At the r²SCAN level, MnCoRhGe (space group F-43m) shows an occupation n_4s per Ge atom of 1.4, a mean energy of the filled germanium 4s states measured from the Fermi level of -10.04 eV, an occupation n_4p per Ge atom of 3.1 and a mean energy of the filled germanium 4p states measured from the Fermi level of -4.58 eV.
According to r²SCAN, PuPt2 (space group Fd-3m) has an occupation n_6d per Pu atom of 2.3, a mean energy of the filled plutonium 6d states measured from the Fermi level of -3.52 eV, an occupation n_5f per Pu atom of 5.4, a mean energy of the filled plutonium 5f states measured from the Fermi level of -1.16 eV, an occupation n_5d per Pt atom of 8.9 and a mean energy of the filled platinum 5d states measured from the Fermi level of -3.63 eV.
According to r²SCAN+rVV10, TlCa<sub>2</sub>ScBr<sub>8</sub> (space group #10) has an occupation n_6s per Tl atom of 2.0, a band center ε_6s − E<sub>VBM</sub> of occupied Tl states of -3.43 eV, an occupation n_6p per Tl atom of 0.9, an occupation n_3d per Sc atom of 1.5, an occupation n_4p per Br atom of 5.6 and a band center ε_4p − E<sub>VBM</sub> of occupied Br states of -2.44 eV.
According to r²SCAN, FePd<sub>3</sub>Cu<sub>2</sub> (space group #123) has an occupation n_3d per Fe atom of 6.4, a mean energy of the filled iron 3d states measured from the Fermi level of -3.98 eV, an occupation n_4d per Pd atom of 9.4, a mean energy of the filled palladium 4d states measured from the Fermi level of -3.14 eV, an occupation n_3d per Cu atom of 9.8 and a mean energy of the filled copper 3d states measured from the Fermi level of -2.20 eV.
According to r²SCAN+rVV10, AcHAt2 (space group R3m) has an occupation n_6p per At atom of 5.1 and a band center ε_6p − E<sub>VBM</sub> of occupied At states of -1.13 eV.
According to r²SCAN, Ca<sub>2</sub>Ir<sub>3</sub>AgGe<sub>4</sub> (space group #115) has an occupation n_4p per Ge atom of 3.0 and a mean energy of the filled germanium 4p states measured from the Fermi level of -3.82 eV.
According to r²SCAN, CaAg(SO<sub>4</sub>)<sub>2</sub> (space group #2) has an occupation n_4d per Ag atom of 9.4, a band center ε_4d − E<sub>VBM</sub> of occupied Ag states of -2.72 eV, an occupation n_3p per S atom of 1.2, a band center ε_3p − E<sub>VBM</sub> of occupied S states of -6.52 eV, an occupation n_2p per O atom of 4.9 and a band center ε_2p − E<sub>VBM</sub> of occupied O states of -3.33 eV.
At the r²SCAN level, RbBS<sub>3</sub> (space group #14) shows an occupation n_4p per Rb atom of 6.0, a band center ε_4p − E<sub>VBM</sub> of occupied Rb states of -10.81 eV, an occupation n_2p per B atom of 2.3, an occupation n_3p per S atom of 4.4 and a band center ε_3p − E<sub>VBM</sub> of occupied S states of -3.14 eV.
According to r²SCAN, Ca<sub>2</sub>Ni<sub>3</sub>RuP<sub>4</sub> (space group #115) has an occupation n_3d per Ni atom of 8.9, a mean energy of the filled nickel 3d states measured from the Fermi level of -2.65 eV, an occupation n_4d per Ru atom of 7.5, a mean energy of the filled ruthenium 4d states measured from the Fermi level of -3.07 eV, an occupation n_3p per P atom of 3.9 and a mean energy of the filled phosphorus 3p states measured from the Fermi level of -4.62 eV.
According to r²SCAN+U, Bi<sub>4</sub>Mn<sub>6</sub>O<sub>19</sub> (space group #197) has an occupation n_6s per Bi atom of 1.8, a mean energy of the filled bismuth 6s states measured from the Fermi level of -8.66 eV, an occupation n_6p per Bi atom of 1.2, a mean energy of the filled bismuth 6p states measured from the Fermi level of -3.79 eV, an occupation n_3d per Mn atom of 4.8 and a mean energy of the filled manganese 3d states measured from the Fermi level of -4.05 eV.
According to r²SCAN, La<sub>2</sub>CuGa<sub>4</sub>Al<sub>3</sub> (space group #115) has an occupation n_5d per La atom of 2.2, a mean energy of the filled lanthanum 5d states measured from the Fermi level of -2.65 eV, an occupation n_4f per La atom of 0.2, a mean energy of the filled lanthanum 4f states measured from the Fermi level of -1.70 eV, an occupation n_3d per Cu atom of 9.7 and a mean energy of the filled copper 3d states measured from the Fermi level of -3.28 eV.
According to r²SCAN+rVV10, PtP<sub>2</sub>O<sub>6</sub>F<sub>2</sub> (space group #147) has an occupation n_2p per F atom of 5.5 and a band center ε_2p − E<sub>VBM</sub> of occupied F states of -5.27 eV.
According to r²SCAN, MgIrGe<sub>2</sub> (space group #63) has an occupation n_5d per Ir atom of 8.2, a mean energy of the filled iridium 5d states measured from the Fermi level of -3.43 eV, an occupation n_4s per Ge atom of 1.5, a mean energy of the filled germanium 4s states measured from the Fermi level of -9.14 eV, an occupation n_4p per Ge atom of 3.0 and a mean energy of the filled germanium 4p states measured from the Fermi level of -4.11 eV.
According to r²SCAN, Ba<sub>3</sub>In<sub>4</sub> (space group #71) has an occupation n_5p per Ba atom of 6.0, a mean energy of the filled barium 5p states measured from the Fermi level of -14.15 eV, an occupation n_5s per In atom of 1.3, a mean energy of the filled indium 5s states measured from the Fermi level of -5.24 eV, an occupation n_5p per In atom of 2.7 and a mean energy of the filled indium 5p states measured from the Fermi level of -1.53 eV.
According to r²SCAN, K<sub>3</sub>NaIrO<sub>6</sub> (space group #167) has an occupation n_3p per K atom of 5.9, a band center ε_3p − E<sub>VBM</sub> of occupied K states of -12.30 eV, an occupation n_5d per Ir atom of 5.6, a band center ε_5d − E<sub>VBM</sub> of occupied Ir states of -6.37 eV, an occupation n_2p per O atom of 4.9 and a band center ε_2p − E<sub>VBM</sub> of occupied O states of -2.41 eV.
According to r²SCAN, Pd<sub>4</sub>SnSi<sub>3</sub> (space group #6) has an occupation n_4d per Pd atom of 9.2, a mean energy of the filled palladium 4d states measured from the Fermi level of -4.35 eV, an occupation n_5s per Sn atom of 1.4, a mean energy of the filled tin 5s states measured from the Fermi level of -7.98 eV, an occupation n_5p per Sn atom of 2.6 and a mean energy of the filled tin 5p states measured from the Fermi level of -4.06 eV.
According to r²SCAN, Pr<sub>2</sub>Zr<sub>2</sub>O<sub>7</sub> pyrochlore has an occupation n_5d per Pr atom of 1.2, a band center ε_5d − E<sub>VBM</sub> of occupied Pr states of -2.34 eV, an occupation n_4d per Zr atom of 1.7, a band center ε_4d − E<sub>VBM</sub> of occupied Zr states of -2.76 eV, an occupation n_2p per O atom of 4.9 and a band center ε_2p − E<sub>VBM</sub> of occupied O states of -1.71 eV.
At the r²SCAN+rVV10 level, AuTeCl (space group #14) shows an occupation n_3p per Cl atom of 5.5 and a band center ε_3p − E<sub>VBM</sub> of occupied Cl states of -2.42 eV.
At the r²SCAN level, Sb<sub>3</sub>O<sub>4</sub>Cl (space group #13) shows an occupation n_3p per Cl atom of 5.6 and a band center ε_3p − E<sub>VBM</sub> of occupied Cl states of -1.85 eV.
At the r²SCAN level, Ba2Pt3InGa4 (space group P-4m2) shows an occupation n_5p per In atom of 2.3, a mean energy of the filled indium 5p states measured from the Fermi level of -3.49 eV, an occupation n_4s per Ga atom of 1.3, a mean energy of the filled gallium 4s states measured from the Fermi level of -6.31 eV, an occupation n_4p per Ga atom of 2.2 and a mean energy of the filled gallium 4p states measured from the Fermi level of -3.11 eV.
According to r²SCAN+rVV10, AuGaSe<sub>2</sub> (space group #9) has an occupation n_5d per Au atom of 9.6, a band center ε_5d − E<sub>VBM</sub> of occupied Au states of -3.36 eV, an occupation n_4s per Ga atom of 1.1, a band center ε_4s − E<sub>VBM</sub> of occupied Ga states of -7.52 eV, an occupation n_4p per Ga atom of 1.8 and an occupation n_4p per Se atom of 4.4.
At the r²SCAN+U level, Cs3PuNb2O8 (space group P-3m1) shows an occupation n_5p per Cs atom of 5.9, a band center ε_5p − E<sub>VBM</sub> of occupied Cs states of -8.88 eV, an occupation n_6d per Pu atom of 1.2, a band center ε_6d − E<sub>VBM</sub> of occupied Pu states of -4.77 eV, an occupation n_5f per Pu atom of 5.2 and a band center ε_5f − E<sub>VBM</sub> of occupied Pu states of -0.45 eV.
At the r²SCAN level, La<sub>2</sub>CoNi<sub>3</sub>As<sub>4</sub> (space group #115) shows an occupation n_5d per La atom of 2.3, an occupation n_4f per La atom of 0.2, a mean energy of the filled lanthanum 4f states measured from the Fermi level of -1.91 eV, an occupation n_3d per Co atom of 7.8, a mean energy of the filled cobalt 3d states measured from the Fermi level of -2.15 eV and an occupation n_3d per Ni atom of 8.9.
According to r²SCAN, ZrTi<sub>4</sub>Ga<sub>2</sub> (space group #65) has an occupation n_4d per Zr atom of 3.0, a mean energy of the filled zirconium 4d states measured from the Fermi level of -1.44 eV, an occupation n_3d per Ti atom of 2.9, a mean energy of the filled titanium 3d states measured from the Fermi level of -1.16 eV, an occupation n_4s per Ga atom of 1.1 and a mean energy of the filled gallium 4s states measured from the Fermi level of -6.70 eV.